First-principles data

* oxygen adlayer on a Re(0001) slab strained by +6.5%: the mean of r²SCAN and BEEF-vdW adsorption energy of atomic oxygen at 1/4 monolayer coverage -3.92 eV, differential O adsorption energy from 1/4 to 1/2 ML -3.77 eV, adsorption energy of oxygen on increasing the coverage from 1/2 to 1 ML -3.26 eV, work function change at 1/4 ML 0.10 eV, surface-normal vibrational wavenumber of O at 1/4 ML 489 cm^-1, energy to exchange the top two layers with adsorbed oxygen 0.00 eV per atom
* chemisorbed oxygen on Zr(0001): PET-MAD (a learned potential) adsorption energy of atomic oxygen at 1/4 monolayer coverage -7.13 eV, differential O adsorption energy from 1/4 to 1/2 ML -6.78 eV, adsorption energy of oxygen on increasing the coverage from 1/2 to 1 ML -6.63 eV, surface-normal vibrational wavenumber of O at 1/4 ML 453 cm^-1
* O/Ir/Ru/Ir(111) at +2% strain: the mean of r²SCAN and BEEF-vdW adsorption energy of atomic oxygen at 1/4 monolayer coverage -1.62 eV, differential O adsorption energy from 1/4 to 1/2 ML -1.05 eV, adsorption energy of oxygen on increasing the coverage from 1/2 to 1 ML -0.3 eV, work function change at 1/4 ML 0.09 eV, surface-normal vibrational wavenumber of O at 1/4 ML 469 cm^-1, energy to exchange the top two layers with adsorbed oxygen -0.20 eV per atom
* oxygen on +4%-strained Pt_ML/Pd/Zn(0001): BEEF-vdW (Quantum ESPRESSO, free layers: 2, k points: 12, layers: 4) adsorption energy of atomic oxygen at 1/4 monolayer coverage -0.96 eV
* oxygen on Mo_ML/Rh/Ir(111): HSE06 (our DFT code, free layers: 2, layers: 4) adsorption energy of atomic oxygen at 1/4 monolayer coverage -4.45 eV, differential O adsorption energy from 1/4 to 1/2 ML -4.31 eV, work function change at 1/4 ML -0.24 eV
* oxygen on +2%-strained Al_ML/Ag/Au(111): the mean of r²SCAN and BEEF-vdW adsorption energy of atomic oxygen at 1/4 monolayer coverage -4.44 eV, differential O adsorption energy from 1/4 to 1/2 ML -4.59 eV, adsorption energy of oxygen on increasing the coverage from 1/2 to 1 ML -5.56 eV, energy to exchange the top two layers with adsorbed oxygen 1.8 eV per atom
* O adsorbed on monolayer Al on Mo(110): BEEF-vdW (VASP, free layers: 3, k points: 12, layers: 6) adsorption energy of atomic oxygen at 1/4 monolayer coverage -4.22 eV, surface-normal vibrational wavenumber of O at 1/4 ML 423 cm^-1
* oxygen on a monolayer of Pd on Ir on Rh(111) at +1% strain: RPA (VASP, free layers: 2, k points: 16, layers: 4) adsorption energy of atomic oxygen at 1/4 monolayer coverage -1.13 eV
* oxygen on Nb(110): r²SCAN (VASP, four layers) adsorption energy of atomic oxygen at 1/4 monolayer coverage -4.99 eV, differential O adsorption energy from 1/4 to 1/2 ML -4.79 eV
* oxygen on -2%-strained Cu_ML/Ir/Os(0001): the mean of r²SCAN and BEEF-vdW adsorption energy of atomic oxygen at 1/4 monolayer coverage -1.91 eV, energy to exchange the top two layers with adsorbed oxygen 0.37 eV per atom
* oxygen adlayer on an Ag(111) slab strained by +2%: BEEF-vdW (VASP) adsorption energy of atomic oxygen at 1/4 monolayer coverage -0.28 eV, surface-normal vibrational wavenumber of O at 1/4 ML 325 cm^-1
* oxygen on a monolayer of Al on Al on Ag(111) at -2.8% strain: HSE06 (our DFT code, free layers: 2, k points: 12, layers: 4) adsorption energy of atomic oxygen at 1/4 monolayer coverage -4.62 eV, work function change at 1/4 ML 0.08 eV
* oxygen adlayer on a Tc(0001) slab strained by +9%: the mean of r²SCAN and BEEF-vdW adsorption energy of atomic oxygen at 1/4 monolayer coverage -4.11 eV, differential O adsorption energy from 1/4 to 1/2 ML -3.69 eV, adsorption energy of oxygen on increasing the coverage from 1/2 to 1 ML -2.97 eV, surface-normal vibrational wavenumber of O at 1/4 ML 414 cm^-1, energy to exchange the top two layers with adsorbed oxygen 0.00 eV per atom
* O/Al/Zn/Al(111) at -4.5% strain: the mean of r²SCAN and BEEF-vdW adsorption energy of atomic oxygen at 1/4 monolayer coverage -4.36 eV, surface-normal vibrational wavenumber of O at 1/4 ML 442 cm^-1, energy to exchange the top two layers with adsorbed oxygen 1.1 eV per atom
* oxygen on a monolayer of Tc on Ir(111) at +4% strain: r²SCAN (VASP, four layers) adsorption energy of atomic oxygen at 1/4 monolayer coverage -4.17 eV, differential O adsorption energy from 1/4 to 1/2 ML -3.81 eV
* oxygen adlayer on an Ir(111) slab strained by -1.4%: RPA (VASP, free layers: 2, k points: 12, layers: 4) adsorption energy of atomic oxygen at 1/4 monolayer coverage -1.52 eV
* oxygen on a monolayer of Rh on Rh on Ru(0001) at +1.4% strain: the mean of r²SCAN and BEEF-vdW adsorption energy of atomic oxygen at 1/4 monolayer coverage -2.19 eV, differential O adsorption energy from 1/4 to 1/2 ML -1.45 eV, energy to exchange the top two layers with adsorbed oxygen 0.00 eV per atom
* oxygen on +0.6%-strained Re_ML/W/Mo(110): the mean of r²SCAN and BEEF-vdW adsorption energy of atomic oxygen at 1/4 monolayer coverage -3.39 eV, energy to exchange the top two layers with adsorbed oxygen -0.12 eV per atom
* O adsorbed on monolayer Tc on Rh(111) under +5% strain: the mean of r²SCAN and BEEF-vdW adsorption energy of atomic oxygen at 1/4 monolayer coverage -4.00 eV, differential O adsorption energy from 1/4 to 1/2 ML -3.61 eV, energy to exchange the top two layers with adsorbed oxygen 0.33 eV per atom
* O adsorbed on monolayer Tc on Pd(111) under +2% strain: BEEF-vdW (VASP) adsorption energy of atomic oxygen at 1/4 monolayer coverage -3.86 eV
* O adsorbed on monolayer Tc on Pt(111) under -3% strain: the mean of r²SCAN and BEEF-vdW adsorption energy of atomic oxygen at 1/4 monolayer coverage -3.55 eV, surface-normal vibrational wavenumber of O at 1/4 ML 491 cm^-1, energy to exchange the top two layers with adsorbed oxygen 0.70 eV per atom
* oxygen on Pd_ML/Rh/Ru(0001): r²SCAN (our DFT code, four layers) adsorption energy of atomic oxygen at 1/4 monolayer coverage -0.96 eV, work function change at 1/4 ML 0.77 eV
* O/Ni/Co/Ni(111) at +2% strain: r²SCAN (VASP, free layers: 2, k points: 12, layers: 4) adsorption energy of atomic oxygen at 1/4 monolayer coverage -2.42 eV, work function change at 1/4 ML 0.92 eV
* oxygen on Mo_ML/Ag/Au(111): BEEF-vdW (Quantum ESPRESSO, free layers: 2, k points: 12, layers: 6) adsorption energy of atomic oxygen at 1/4 monolayer coverage -4.68 eV